Simulation summary

Task: estimate the PET-OMat-S (machine-learned potential) result for SrAg2Te2 (space group Fmmm).
Answer: volume per atom 28 Å³/atom

Q: What does r2SCAN give for GeGa$_2$O$_4$ (space group Ama2, no. 40) (+2% biaxial strain in the (010) plane)?
A: The volume per atom is 15 Å³/atom.

Q: What does r2SCAN give for Li6AsBi (space group P-6m2)?
A: The conduction-band effective mass is 0.29 m₀.

Task: estimate the r2SCAN result for Ag$_2$CdTiS$_2$Te$_2$ (space group Fmm2, no. 42).
Answer: min. optical phonon freq. at Γ (imag. as negative) 33.40 cm⁻¹